HSE06 (relaxed in HSE06) run on N_O defect in a-In-Ga-O (In/Ga = 1/1), relative to half a molecule each of N2 and O2, electron chemical potential at the CBM, O site with original nearest neighbours Ga at 1.84, 1.86 Å and In at 2.08 Å (remark: a learned potential made the glass; not checked against measurements, and a related check on crystals missed; one site in one model) finished: charged-state formation energy (q = +1) = 5.04 eV, charged-state formation energy (q = 0) = 4.62 eV, charged-state formation energy (q = -1) = 4.13 eV
r2SCAN+rVV10 run on rearranged variant of OH/a-SiO2 after 1.4 Cl-for-OH substitutions per nm², simulation cell with a 1.45 nm² cross-section parallel to the surface (remark: one patch of a glass that a learned potential made) finished: valence-band maximum (VBM) of the upper half-slab on the absolute vacuum scale = -8.24 eV, LUMO level of the upper half of the slab relative to vacuum = -1.84 eV
r2SCAN with a full core hole run on amorphous Ga2O3, O atom (neighbours Ga at 1.84 Å (which has 4 O), Ga at 1.86 Å (4 O), Ga at 2.03 Å (5 O)), defect-free, quenched sample 1, 1 eV broadening, energy scale calibrated to ZnO's measured peak (remark: such values missed their lab check; a learned potential made the glass) finished: E_onset (O K-edge, σ = 0.25 Mb) = 532.76 eV, centroid energy of the O K-edge absorption spectrum between 528 and 548 eV = 538.89 eV, location of the 1st of 3 maxima in the O K-edge absorption cross-section = 534.2 eV, O K-edge absorption peak energy (2nd of 3 peaks) = 540.0 eV, oxygen K-edge NEXAFS peak position (3rd peak out of 3) = 545.9 eV
HSE06-D3(BJ)//r2SCAN+rVV10 run on β-Si3N4(0001) with 6.0 OH and 6.0 NH per nm², reaction O-H* + butanal → O-(butanal·H)*, 1.50 nm² cell (remark: not checked against measurements; the slab has a lower form) finished: reaction energy before product desorption, relative to the separated reactants = -0.92 eV